crystal & space group & case & theory & remark & result \\
\hline
LuAlO3 & R3c & - & PBE+D3(BJ) & doubtful & hole mass (harmonic mean over directions) 1.762 m_e \\
BiAsSb$_2$Se$_3$Te$_3$ & Pm & - & r2SCAN+rVV10 & - & hole mass (harmonic mean over directions) 0.159 m_e \\
Zn$_2$SiGeN$_4$ & Pc & - & GGA-PBEsol & - & hole mass (harmonic mean over directions) 0.701 m_e \\
Hf$_2$TiSnS$_8$ & - & sheet & GGA-PBEsol & - & hole mass (harmonic mean over directions) 0.327 m_e \\
As2Se3 & C2/m & - & GLLB-SC & - & hole mass (harmonic mean over directions) 0.283 m_e \\
SnGeSe2 & Pmc21 & sheet, 3 layers & SCAN & - & hole mass (harmonic mean over directions) 0.256 m_e \\
beta-PbO & Pbcm & sheet, 1 layer & r2SCAN+D3(BJ) & - & hole mass (harmonic mean over directions) 1.487 m_e \\
PbSO$_3$ & - & sheet & GGA-PBEsol & doubtful & hole mass (harmonic mean over directions) 4.526 m_e \\
SrZrO$_2$ & R3m & - & GGA-PBE & doubtful & hole mass (harmonic mean over directions) 1.349 m_e \\
Hf$_2$GeSiO$_8$ & I-4 & - & GGA-PBEsol & doubtful & hole mass (harmonic mean over directions) 1.449 m_e \\
In3Se2S & Cm & sheet, 1 layer & PBEsol+D3 & doubtful & hole mass (harmonic mean over directions) 4.195 m_e \\
Sb$_4$Se$_3$Te$_3$ & Pm & - & PBE+D3(BJ) & doubtful: the gap is so narrow that the bands may be inverted & hole mass (harmonic mean over directions) 0.551 m_e \\
Li$_6$CdCl$_8$ & Fm-3m & - & GGA-PBE & doubtful & hole mass (harmonic mean over directions) 1.516 m_e \\
Sn$_2$Ge$_2$S$_3$Te & Pm & - & rev-vdW-DF2 & - & hole mass (harmonic mean over directions) 0.356 m_e \\
HfZrCl$_8$ & P2 & - & r²SCAN & doubtful & hole mass (harmonic mean over directions) 1.986 m_e \\
Sc2In2AlN5 & Imm2 & - & AM05 & - & hole mass (harmonic mean over directions) 0.472 m_e \\
CaMgRb$_2$F$_6$ & Fm-3m & - & GGA-PBEsol & doubtful & hole mass (harmonic mean over directions) 3.323 m_e \\
In$_2$SeS & P6$_3$mc & - & PW91 & - & hole mass (harmonic mean over directions) 0.193 m_e \\
Ge3C5 & P-43m & - & rSCAN & - & hole mass (harmonic mean over directions) 0.437 m_e; energy of mixing from C and Ge in the Fd-3m structure 665.6 meV/atom \\
BiSbSe$_2$Te & R3m & - & PBEsol+D3(BJ) & - & hole mass (harmonic mean over directions) 0.116 m_e \\
Sb$_4$SeS$_3$I$_4$ & Pm & - & PBE+D3 & - & hole mass (harmonic mean over directions) 0.732 m_e; energy of mixing from SbSeI and SbSI in the Pnma structure 1.912 meV/atom \\
GeSi$_2$O$_6$ & C222 & - & GGA-PBEsol & doubtful & hole mass (harmonic mean over directions) 2.829 m_e \\
AlNbO$_4$ & Pbcn & - & GGA-PBEsol & - & hole mass (harmonic mean over directions) 1.430 m_e; shear modulus (Hill average) 116.3 GPa; Young's modulus (Hill average) 300.6 GPa; Poisson's ratio (Hill average) 0.293; longitudinal speed of sound in a polycrystal 8.840 km/s \\
SnSSe & C2/m & - & PBE+D3(BJ) & - & hole mass (harmonic mean over directions) 0.713 m_e \\